Calculated properties

* HfZrPt (Fmmm): DFT-r2SCAN volume 20.0 Å³ per atom
* C18H11BF5NO (P-1): r²SCAN+rVV10 volume 9.8 Å³ per atom
* TaRh5Zn4 (P4/mmm, No. 123): DFT-r2SCAN volume 13.9 Å³ per atom
* In8Bi (I4/mmm): DFT-r2SCAN volume 27.4 Å³ per atom
* Rb3NaTl2Cl6 (C2/m, No. 12): r²SCAN+rVV10 volume 31.7 Å³ per atom
* Ca3Mg3Ga8 (Immm, No. 71): DFT-r2SCAN volume 20.6 Å³ per atom
* Ti4InC2Se (P-6m2): DFT-r2SCAN volume 14.2 Å³ per atom
* ZrTaNb2 (Fm-3m): DFT-r2SCAN volume 19.0 Å³ per atom